DFT results

With PET-OMat-S (machine-learned potential), we obtain for Ti<sub>3</sub>Mn<sub>2</sub>Fe [P4/mmm, No. 123] ((001) biaxial strain, ε = +1.5%) an atomic volume of 13.4 Å^3/atom.